Calculated properties

* fairfieldite (Ca<sub>2</sub>Mn(PO<sub>4</sub>)<sub>2</sub>·2H<sub>2</sub>O): DFT-HSE06 electronic permittivity 2.71, refractive index 1.65, birefringence 0.020, reflectance below the gap 0.060, electronic polarisability 16.7 Å³ per formula unit [measured: refractive index = 1.644 (fairfieldite, at 589 nm, single tabulated value)]
* RbZnBP<sub>2</sub>O<sub>8</sub> (No. 2): DFT-r2SCAN rms displacement along one axis at 0 K (Rb) 0.058 Å, rms displacement along one axis at 0 K (Zn) 0.045 Å, rms displacement along one axis at 0 K (B) 0.053 Å, rms displacement along one axis at 0 K (P) 0.042 Å, rms displacement along one axis at 0 K (O) 0.060 Å